Computed values

Task: estimate the r²SCAN+U result for FeRuO4 (P2/c).
Answer: net magnetization 0.33 μB per atom

Task: estimate the r²SCAN+U result for Ni2TaO4 (P2/m).
Answer: bulk modulus B0 100 GPa